1. CuBeTe2 [#164]: optB86b-vdW formation enthalpy -0.10 eV per atom
2. Ti4Mo2N7 [#164]: r2SCAN density 6.01 g cm⁻³, E_coh 6.11 eV per atom, D(EF) 0.372 per eV per atom
3. Zr3In [#139]: r2SCAN density 7.16 g cm⁻³, decomposition energy ΔEd (compound minus competing phases) 23 meV per atom, E_coh 5.14 eV per atom, D(EF) 0.85 per eV per atom
4. Cd2SnS4 [#82]: HSE06+D3 calculated smallest direct band-gap energy Eg,dir 2.46 eV, calculated band-gap energy (incl. SOC) 2.43 eV, density 4.60 g cm⁻³, decomposition energy ΔEd (compound minus competing phases) 42 meV per atom